DFT (r2SCAN) run on ZnNi(CN)4 (space group I-4m2, tetragonal) finished: ρ = 2.17 g/cm³, energy above the lowest-energy combination of other phases = 260 meV atom⁻¹, E_coh = 5.39 eV/atom